Computed values

When a neutral Al vacancy in Al2Ga5As7 in I-4m2 (28 atoms per supercell) is calculated with HSE06 hybrid DFT, the calculated max. energy gap near EF is 1.208 eV and the calculated HOMO-LUMO gap is 0.000 eV.